Computed values

Y3Co2Sn3 (P-1, No. 2), bismuth-on-tin substitution (Bi_{Sn}) (3-fold site), 1/12 substitution / r2SCAN+SOC / density of states within about 0.4 eV of the Fermi level 0.623 states/eV per atom
PdCuZnAl (P4mm, No. 99), indium-on-zinc substitution (In_{Zn}), 1/8 substitution / rev-vdW-DF2 (remark: doubtful: it includes the strain energy of another functional's geometry) / substitution energy 0.5 eV
Zn5SSe3Te (R3m, No. 160), bromine-on-sulfur substitution (Br_{S}), 1/4 substitution / LDA (remark: doubtful: it includes the strain energy of another functional's geometry) / substitution energy 1.3 eV
Ta2NbMo8(001) (C2/m, No. 12), 13.7 Å thick / HSE12s / calculated band gap 0.0 eV